Computed values

rev-vdW-DF2 gives Hg2GeTe4 (I-42m) a bulk modulus of 25 GPa.
HSE06 predicts that PtSSi (Pca2_1) has a calculated smallest direct gap of 2.321 eV.
vdW-DF-cx predicts that O4SeSr (I4_1/a) (-1.5% biaxial strain in the (001) plane) has an energy relative to the unstrained cell of 2.952 meV/atom and a mean in-plane stress, positive in tension of -2.293 GPa.
LDA (VWN) gives Hf3TaN (Pm-3m) a density of states within about 0.2 eV of the Fermi level of 0.568 states/eV per atom.